Calculated properties

Within r2SCAN, the intermetallic Co13Ga3 (111) surface [Amm2, orthorhombic] (terminated by Co7Ga over Co6Ga2) is found to have a work function φ of 5.0 eV.

The (100) surface of ThSe2 [Pnma] (ending in Se over Se, from the bulk band edges) was studied in HSE06, where its ionisation energy equals 6.5 eV.

Within r2SCAN, the (101) surface of MgB12C2 [Imma] (ending in MgC2 over 4 B) is found to have a filled surface-state level above Ev of 0.31 eV, an empty surface state depth below EC of 1.08 eV and a half the trace of the surface stress tensor (tensile positive) of -3.2 N/m.

The H–N complex (H_i–N_O) in baddeleyite-type HfO2 was studied in r2SCAN (remark: the host may rearrange around N_O–H_i(+5); N_O–H_i(+5) may not be converged), where its metastable (+5/+4) CTL above the VBM equals 0.37 eV.

calcium ruthenium oxide (Ca3Ru2O7) [Cmc21, orthorhombic] was studied in r2SCAN, where its Js equals 0.32 T and its spin polarisation at the Fermi level equals -100 %.

Within r2SCAN with HSE06 band edges, a N-on-O substitution (N_O) in strontium scandium oxide (Sr3Sc2O6) [I4/mmm, tetragonal] (at (0, 0, 0.3) on a 4e lattice site) (remark: further charges may be stable) is found to have an unpaired electron number in the q = +2 state of 1, an unpaired electron number in the q = 0 state of 1 and an unpaired electron number in the q = -1 state of 0.00.

Within r2SCAN, the (001) face of iron gallium selenide (FeGa2Se4) [I-4, tetragonal] (terminated by a half-occupied layer of Ga over 2 Se) is found to have a vertical relaxation of surface gallium (negative towards the centre of the slab) of 0.17 Å.

Sr on Ag's site in Na3AgO2 [Ibam] (in the growth that favours it most) was studied in r2SCAN with HSE06 band edges, where its E_form at the VBM (q = +1) equals 1.06 eV and its E_form at the VBM (q = 0) equals 3.13 eV.

Within r2SCAN, a neutral Si monovacancy (V_Si) in HP2-SiS2 (in the silicon-rich limit, 4e position at fractional coordinates 0.37, 0.13, 0.0) is found to have a change in total magnetic moment of 0.0 μB.

Within r2SCAN+rVV10, indium zirconium iodide (InZrI6) [C2, monoclinic] is found to have a total magnetic moment per atom of 0.0 Bohr magnetons per atom.

Within r2SCAN, a neutral Ga monovacancy (V_Ga) in intermetallic Co2CrGa [Fm-3m, cubic] (Ga-rich regime) is found to have a formation energy E_f of 4.2 eV.

Al on Hf's site in CuScHfS4 [Imma] (in the growth that favours it most) was studied in r2SCAN with HSE06 band edges, where its E_form at the VBM (q = 0) equals 1.06 eV and its E_form at the VBM (q = -1) equals 1.07 eV.